Calculated properties

1. Ba-Mg-Ag compound Ba₂MgAg₂ (P4/mbm), neutral Mg-site vacancy, supercell of 30 atoms: PBEsol DOS within ~0.4 eV of E_F 0.726 states/eV per atom
2. Cd₂S₂SeTe₃Zn₄ (C2): PET-OMat-S (machine-learned potential) speed of sound (shear waves, polycrystal) 1.931 km/s, θ_D from the mean sound velocity 221.9 K